formula; space group; case; functional; remark; isotropic ⁷³Ge hyperfine constant [MHz]; uniaxial part (A∥ − A_iso)/2 of the Ge-73 hyperfine tensor [MHz]
zinc-blende Si0.5Ge0.5; F-43m, No. 216; P–vacancy complex (P(Ge)–Va(Si)), an ordered alloy, charge 0, spin 1/2, about Cs symmetry, nucleus: Ge with 3 Si at 2.40 Å, with the most spin; HSE06; the isotropic part lacks core polarization; -171; -21.1
germanium-I; -; monovacancy, at the measured lattice, charge -3, spin 1/2, about C1 symmetry, nucleus: Ge with 4 Ge at 2.46 to 2.51 Å, 5.68 Å from the atom with the most spin; DD-PBE0 on HSE06 geometries; "probably depends on the cell's size; sensitive to the k-mesh; the isotropic part lacks core polarization"; -4.57; -1.09